Computed values

- cobalt ditelluride [P63/mmc]: LDA (remark: doubtful: it includes the strain energy of another functional's geometry) energy relative to the Pnnm phase 151.5 meV per atom
- Zr5C2N3 [C2/m], +1.5% uniaxial strain along [100]: r2SCAN first-shell Zr bond distance (max.) 2.369 Å, average strain perpendicular to the loading direction -0.306 %
- EuGeN2 [P3m1]: PET-OMat-S (machine-learned potential) Voigt–Reuss–Hill shear modulus 12.61 GPa, modulus of elasticity (Hill average) 35.99 GPa, elastic stiffness coefficient c11 98.40 GPa, elastic stiffness coefficient c12 57.31 GPa, elastic stiffness coefficient c13 82.66 GPa, elastic stiffness coefficient c33 150.4 GPa
- manganous sulfide [Cmc21]: r2SCAN net magnetization 0.00 μ_B/atom
- Mg4Te3S [Cm]: r2SCAN+rVV10 CBM effective mass 0.29 m_e
- Pd4Ni3 [R-3m], no spin: r2SCAN (remark: doubtful) near-Fermi-level density of states (DOS, window half-width ≈ 0.4 eV) 1.760 states/eV per atom
- LaH2F [P6/mmm], -3% uniaxial strain along [11-20], other dimensions held: PBEsol lowest optical-branch frequency at the BZ center (negative for an imaginary mode) 38.12 cm⁻¹, mean electronic dielectric constant ε_∞ 3.990
- vanadium(II) selenide [Cmcm], at 4 GPa: PBE net magnetization 0.00 μ_B/atom